Calculated properties

rhombohedral Na4BiSc3S8 (R-3m, No. 166) | r2SCAN shifted to the HSE06 gap | direct absorption onset at α = 1 μm⁻¹: 3.17 eV | theoretical excess of the optical onset over the energy gap: 0.57 eV | direct absorption onset at α = 10 μm⁻¹: 3.40 eV | direct optical absorption coefficient α at λ = 589 nm: 0.00 per μm | ideal solar cell efficiency η (thickness L = 0.5 μm, direct absorption): 2.5 %
trigonal SnGeTe3 (P-31m, No. 162) | r2SCAN+rVV10 | absorption cross section per particle volume (C_abs/V) for a small sphere immersed in water, 400 to 700 nm: 8.5 μm²/μm³ | absorption cross section per particle volume (C_abs/V) for a small sphere immersed in water, 700 to 1350 nm: 3.9 μm²/μm³